DFT results

crystal & space group & system & theory & remark & result \\
\hline
H_O-substituted α-Ga₂O₃ (R-3c) at an H fraction of 1.04% on the O site, 6.5×10²⁰ cm⁻³ & - & neutral dopants arranged periodically, fixed undoped r2SCAN cell, without spin-orbit interaction & LAK on r²SCAN geometries & not checked against measurements & n/N_D 1 \\
SiH₄* dissociation to SiH₃* + H* over Si-precovered, Si-terminated tetragonal WSi₂(112) (14.5 adatoms/nm²) & - & periodic surface cell of 1.24 square nanometres & harmonic transition-state theory on RPBE//rev-vdW-DF2 & the surface itself rearranges; the layer rearranges into a lower form than its reference; the search may have missed a lower arrangement of the layer & log₁₀ of the surface reaction probability per collision from the gas phase at 300 °C -6.4 \\
antipolar o-HfO₂ (Pbca) with 6.25% Gd cation substitution compensated by 1.56% vacancies on the O sublattice & - & in-plane lattice fixed to the polar phase's (001) plane at +1% biaxial strain, most stable orientation of this phase, one Hf₃₀Gd₂O₆₃ special quasirandom structure & DFT (r2SCAN) & not checked against measurements & shortest lattice parameter of the pseudocubic cell 5.010 Å; median of the three pseudocubic lattice parameters 5.100 Å; long-axis lattice parameter of the pseudocubic cell 5.320 Å \\
cubic gallium phosphide & - & beryllium-on-gallium substitution (BeGa), charge -1, Td symmetry, local vibrational mode: the highest of 3, 3-fold degenerate & DFT (r2SCAN) & - & fraction of the mode's kinetic energy localized on the defect's Be atom 0.82; maximum kinetic energy distribution (KED) fraction among the 4 phosphorus atoms 2.22 Å from the defect's beryllium 0.04; fraction of the mode's kinetic energy on a P atom 2.22 Å from the defect's Be atom (2nd largest fraction among 4 such atoms) 0.04; kinetic energy fraction of the mode localised on the 3rd largest contributor of the 4 P neighbours at 2.22 Å from the defect Be 0.04; kinetic energy fraction of the mode localized on the 4th largest contributor of the 4 P neighbors at 2.22 Å from the defect Be 0.04 \\
gas-phase ion-pair formation e⁻ + Si(OMe)3(dmae) → Si(OMe)2(dmae)⁺ + OCH3⁻ + e⁻ & - & dmae: 2-dimethylaminoethoxo & r²SCAN-D4//ωB97X-D3(BJ) & not checked against measurements & thermodynamic threshold energy at 0 K 7.43 eV \\
amorphous InGaZnO_x (In/Ga/Zn molar ratio 10/1/1) & - & Zn atom (bonded to 4 O; 3.82 Å from the defect) at an O vacancy holding two H (charge +2; as one H on metal and a hydroxyl; the missing O was bonded to 3 In and 1 Ga; nearest metals Ga at 1.8 Å, In at 2.2 Å, In at 2.5 Å, In at 2.8 Å and In at 3.6 Å) & DFT (r2SCAN) & not checked against measurements; a learned potential made the glass; includes a lasting rearrangement of the glass; without the cell's charged background, about 0.2 eV higher per unit of positive charge; with the core hole its sign may differ & initial-state Zn 1s core-level shift (CLS) from the mean Zn binding energy in the defect-free film 0.22 eV; initial-state Zn 1s core-level binding energy shift relative to the same atom in the defect-free structure -0.12 eV \\
SiO₂(101) (α-cristobalite, 4.9 single silanols/nm²) & - & band of the symmetric C-H stretch of CH3 bonded to C (4 modes per cell) at the reacting site after the step O-SiMe3* + [AlMe2(OiPr)]2 → O-Al2Me3(OiPr)2* + SiMe4 (earlier: SiMe3(NMe2) binds at O-H and loses NMe2 as HNMe2), slab model with a cell area of 1.6 nm² & DFT-PBEsol & such values missed their lab check in r2SCAN+rVV10; the product may have lower forms & intensity-weighted centroid of the harmonic frequencies 2947 cm⁻¹ \\
amorphous ternary oxide containing gallium and zinc in a mole ratio of 1 to 1 & - & Zn atom (bonded to 4 O at 1.92 to 2.09 Å), non-defective cell, melt-quench realization 6 & LAK on r²SCAN geometries & such values missed their lab check; a learned potential made the glass & ⁶⁷Zn quadrupole coupling constant (C_Q) 21.4 MHz \\
monoclinic zirconium dioxide & - & titanium-on-zirconium substitution (TiZr), net magnetization 0 μB (q = 0), 1 μB (q = -1) & DD-r²SCAN & - & mass-weighted atomic displacement between the relaxed 0 and -1 charge states 1.55 amu^½ Å; maximum atomic displacement between charge states 0 and -1 0.14 Å \\
hydroxylated monoclinic HfO2(-111), with 2.3 terminal OH and 2.3 bridging OH per nm², then modified (OH replaced by Cl: 3.1 per nm²) & - & recoil ejection of HfCl2 from the surface, kick along the outward normal to the group HfCl2 as a whole with ligands that it shared with its neighbours, which has 5 Hf-O and 3 Cl-Hf bonds to the surface and whose Hf lies 1.83 Å below the highest atom, 1.31 nm² cell at 0 K, one trajectory after a recoil of 18.42 eV, the departing fragment being the kicked atoms with any ligands that hung on them, less any that have broken away & r²SCAN molecular dynamics & - & magnetization inside the outgoing fragment's atomic spheres at 152.8 fs 0.00 μB; magnetization inside the outgoing fragment's atomic spheres at 203.8 fs 0.00 μB; magnetization inside the outgoing fragment's atomic spheres at 268.3 fs 0.00 μB \\
Zn₇MgSe₈ & F4̄3m, #216 & platinum-on-magnesium substitution (PtMg), alloy with ordered site occupancies & DD-RSH-CAM & spin-orbit coupling matters here, and is left out; less sure for a partly filled d or f shell & (+1/0) donor level above the valence band 0.94 eV; (+1/0) donor level below the conduction band 2.26 eV; (0/-1) acceptor level above the valence band 2.06 eV; (0/-1) acceptor level below the conduction band 1.14 eV \\
SiMe4 adsorbed on bare bixbyite In2O3(111) & - & undissociated, 0.56 molecules/nm² & ωB97M-V//r²SCAN+rVV10 & not checked against measurements & binding energy to the surface (negative if bound) -0.75 eV \\